DFT results

[DFT-r2SCAN] CuHgSI(010) slab [Pna2_1, no. 33], slab thickness = 4.2 Å: calculated minimum direct band gap = 2.230 eV
[DFT-PBEsol] KAuCdS2(010) slab [P2/c, no. 13], slab thickness = 5.3 Å: calculated minimum direct band gap = 2.058 eV
[DFT-HSE06] Mg3Bi2(0001) slab [R-3c, no. 167], slab thickness = 14.3 Å: calculated minimum direct band gap = 0.866 eV
[DFT-r2SCAN] AuSbTe(110) slab [C2/c, no. 15], slab thickness = 4.2 Å: calculated minimum direct band gap = 0.884 eV
[r2SCAN+D3(BJ)-ATM] MgLa2PtO6 [P21/c], (010) surface, 8.5 Å film: calculated minimum direct band gap = 0.728 eV
[DFT-HSE06] Rb5Cl4I(100) slab [C2/m, no. 12], slab thickness = 13.6 Å: calculated minimum direct band gap = 4.064 eV
[HISS] CuHgInTe3 [Cm], (010) surface, 11.1 Å film: calculated minimum direct band gap = 1.609 eV
[DFT-r2SCAN] YMoN3(110) slab [Pmc2_1, no. 26], slab thickness = 12.1 Å: calculated minimum direct band gap = 1.586 eV
[DFT-HSE06] LiTlZnSe2 [C2/m, no. 12]: calculated minimum direct band gap = 2.292 eV
[DFT-HSE06] ScBiO3 [P21/c], (001) surface, 3.8 Å film: calculated minimum direct band gap = 5.304 eV
[PBEsol+D3(BJ)] LiCl [P6_3/mmc, no. 194]: calculated minimum direct band gap = 6.150 eV; vs measured: LiCl (Fm-3m): band gap = 9.33 eV
[DFT (LDA)] HfZr3S8 [R-3m, no. 166]: calculated minimum direct band gap = 0.376 eV